Crystal & System & Method & Remark & Intensity-weighted average harmonic wavenumber [cm^-1] \\
\hline
amorphous Si3N4 with 4.3 NH2 and 4.3 NH per nm² & band of the antisymmetric C-H stretch of CH3 bonded to Si (6 modes per cell) at the reacting site after the step N-H* + SiMe3(NMe2) → N-SiMe3* + HNMe2, 1.2 nm² cell & rev-vdW-DF2 & such values missed their lab check in r2SCAN+rVV10; one small patch, and a learned potential made the glass; the product may have lower forms & 3002 \\